Simulation summary

- cubic BAs (space group F-43m, cubic), C–vacancy complex (CAs–VB): DFT (r2SCAN) E_bind for (C_As–V_B)⁻ formed from C_As⁻ + V_B⁰ (energy released on pairing) 0.40 eV, E_bind for (C_As–V_B)²⁻ formed from C_As⁻ + V_B⁻ (energy released on pairing) 0.06 eV, E_bind for (C_As–V_B)³⁻ formed from C_As⁻ + V_B²⁻ (energy released on pairing) -0.36 eV
- w-AlN, H–H complex (H_i–H_i): hybrid DFT (HSE06) E_bind for (H_i–H_i)²⁺ formed from H_i⁺ + H_i⁺ (energy released on pairing) -0.28 eV, E_bind for (H_i–H_i)⁰ formed from H_i⁻ + H_i⁺ (energy released on pairing) 1.60 eV, E_bind for (H_i–H_i)²⁻ formed from H_i⁻ + H_i⁻ (energy released on pairing) -0.36 eV
- zincblende SiGe, As–H complex (As_Si–H_i), an ordered alloy: hybrid DFT (HSE06) (remark: As_Si–H_i(0) can rearrange into a lower defect; As_Si–H_i can rearrange into a lower defect) E_bind for (As_Si–H_i)⁰ formed from As_Si⁺ + H_i⁻ (energy released on pairing) 0.49 eV
- CuAu-I ordered GaInAs2 (space group P-4m2, tetragonal), Te–Zn complex (TeAs–ZnGa), an ordered alloy: hybrid DFT (HSE06) E_bind for (Te_As–Zn_Ga)⁰ formed from Te_As⁺ + Zn_Ga⁻ (energy released on pairing) 0.44 eV